Computed values

- C<sub>3</sub>N<sub>3</sub>Nb<sub>5</sub>Ta (P31m, trigonal), superlattice with 1/1 periodicity: SevenNet-0 (machine-learned potential) formation enthalpy -0.8 eV atom⁻¹
- TaWS2Se2 (Pm): PBE+D3(BJ) formation enthalpy -0.9 eV atom⁻¹
- GeSiTa<sub>2</sub> (Pmm2, orthorhombic): PBE formation enthalpy -0.2 eV atom⁻¹
- CuNi (P-3m1, trigonal): LDA (remark: doubtful: it includes the strain energy of another functional's geometry) formation enthalpy 0.1 eV atom⁻¹
- 2H-CuO<sub>2</sub>Sc (P6<sub>3</sub>/mmc, hexagonal): LDA (remark: doubtful: it includes the strain energy of another functional's geometry) formation enthalpy -2.6 eV atom⁻¹
- Al<sub>4</sub>HfSb<sub>4</sub>ScV<sub>2</sub> (C222, orthorhombic), superlattice with 2/2 periodicity: MACE-MPA-0 (machine-learned potential) formation enthalpy -0.1 eV atom⁻¹
- AsIn<sub>6</sub>N<sub>2</sub>P<sub>2</sub>Sb (P3m1, trigonal), superlattice with 2/2 periodicity: PBE formation enthalpy 0.1 eV atom⁻¹
- K2AgAs (Cmcm): r2SCAN formation enthalpy -0.5 eV atom⁻¹
- Co<sub>2</sub>GePd<sub>2</sub>Si<sub>3</sub> (Pm, monoclinic): LDA formation enthalpy -0.6 eV atom⁻¹
- GeS2 (Ibam): r2SCAN+D3(BJ) formation enthalpy -0.4 eV atom⁻¹ [lab value: GeS2 (phase not stated): formation enthalpy = -125.4 kJ/mol (298 K)]
- AlAs<sub>2</sub>Ga<sub>2</sub>InN<sub>2</sub> (P3m1, trigonal), superlattice with 2/2 periodicity: PET-OMat-S (machine-learned potential) formation enthalpy 0.0 eV atom⁻¹
- CNNbTa (P3m1, trigonal), superlattice with 2/2 periodicity: SevenNet-0 (machine-learned potential) formation enthalpy -0.8 eV atom⁻¹